Simulation summary

Within r2SCAN + spin-orbit coupling, CsTlHgBr4 (P21/m) is found to have a valence spin splitting of 0.00 meV, a valence spin splitting coefficient α of 0.00 eV Å, a conduction spin splitting of 0.00 meV and a conduction spin splitting coefficient α of 0.00 eV Å.